Simulation summary

trigonal Hg2ZnSTe2(11-20) slab (space group P3m1), 4.4 Å film by HSE → valence band maximum below the vacuum level 5.84 eV